First-principles data

We ran RPA@r²SCAN on AgHg2BSe4 (I-4) and found that its formation energy is -0.2 eV per atom. When CsMg$_4$PAs$_2$ (P4/mmm) (at 3 GPa) is calculated with HSE06, the calculated smallest direct gap is 1.706 eV. We ran HSE03 on sodium hexafluorohafnate(IV) (P-62m) and found that its calculated band gap is 9.5 eV. When MgCdZnSe3 (P1) is calculated with r²SCAN, the mean electron effective mass is 0.15 electron masses. When RbK₂LaBr₆ (R3, No. 146) ((0001)-plane biaxial strain: -0.5%) is calculated with MACE-MPA-0+D3(BJ) (machine-learned potential), the energy relative to the unstrained cell is 0.126 meV/atom and the mean in-plane stress, positive in tension is -0.097 GPa. When Li$_3$Ag$_3$In$_2$Al$_4$Se$_{12}$ (I-4) is calculated with r²SCAN, the highest zone-centre vibration of the computed cell is 382.5 cm⁻¹ and the energy of mixing from Ag3InAl2Se6 and Li3InAl2Se6 in the I-4 structure is -2.264 meV/atom. We ran r²SCAN+D3(BJ)-ATM on tetragonal barium dioxide (+1.5% uniaxial strain along [001]) and found that its lowest optical phonon at the zone centre (negative if imaginary) is 162.4 cm⁻¹, its mean electronic relative permittivity is 3.340, its long-wavelength refractive index (mean over directions) is 1.828 and its birefringence (extraordinary less ordinary index) is 0.051. Experiment gives unstrained BaO2 (I4/mmm) a refractive index of 1.775 (at 589 nm, middle principal value). We ran HSE06 on ordered PbGe$_{0.25}$Sn$_{0.75}$ (Cmm2) and found that its formation energy is 0.2 eV per atom. When InGa3P3Sb (R3m) (-0.5% biaxial strain in the (0001) plane) is calculated with r²SCAN, the energy relative to the unstrained cell is 0.586 meV/atom and the mean in-plane stress, positive in tension is -0.798 GPa. We ran HSE06 on Ti3Zn2Sn (P4/mmm) and found that its formation energy is -0.2 eV per atom. When SrLaZn$_2$Ga$_2$ (P-3m1) is calculated with r²SCAN+rVV10 (remark: doubtful: it includes the strain energy of another functional's geometry), the formation energy is -0.5 eV per atom. When Bf-titanium monoboride is calculated with WC, the calculated band gap is 0.0 eV. Experimentally, TiB (Pnma) has a band gap of 0 eV (a metal, no gap). When TiNiCuIn (F-43m) is calculated with PBEsol, the lowest optical phonon at the zone centre (negative if imaginary) is 134.0 cm⁻¹. When V$_4$W (R-3m) is calculated with r²SCAN+SOC, the volume is 14 Å³ per atom. We ran r²SCAN+D4 on MgZn4Se5 (I-4m2) (-4.5% biaxial strain in the (001) plane) (remark: without LO-TO splitting) and found that its highest zone-center phonon frequency is 370 cm⁻¹. When cadmium silicon diarsenide (P-4m2) is calculated with PBEsol, the volume is 24 Å³ per atom. We ran LAK on AcLaTl2Se4 (P2/m) (remark: doubtful: it includes the strain energy of another functional's geometry) and found that its formation energy is -1.7 eV per atom. When Ca$_2$YAgSe$_4$ (P2/m) is calculated with PBEsol, the volume is 24 Å³ per atom. When rhombohedral aluminium carbide (+3% uniaxial strain along [11-20], other dimensions held) is calculated with RS-DDH, the calculated smallest direct gap is 2.813 eV. We ran r²SCAN on Zr$_6$CSb (R-3) and found that its density is 6.733 g/cm³, its mean distance to the nearest neighbour is 2.373 Å, its lattice constant a is 8.716 Å, its lattice constant c is 7.660 Å and its mean distance from the Zr site to its first shell of neighbours is 2.265 Å. When BeMgSi$_2$As$_4$ (I-42m) is calculated with PET-OMAD-S (machine-learned potential), the shear modulus (Hill average) is 36.20 GPa, the Young's modulus (Hill average) is 92.47 GPa, the elastic constant C11 is 102.1 GPa, the elastic constant C12 is 51.12 GPa, the elastic constant C13 is 53.13 GPa and the elastic constant C33 is 103.6 GPa. We ran SevenNet-l3i5 (machine-learned potential) on Ba$_2$ScZrO$_6$ (Fm-3m) and found that its bulk modulus is 132 GPa. We ran SG4 on Sr$_2$HgAs$_2$ (Cmc2$_1$) and found that its formation energy is -0.9 eV per atom. When WRuAl2 (P4/mmm) is calculated with HSE06, the calculated band gap is 0.0 eV.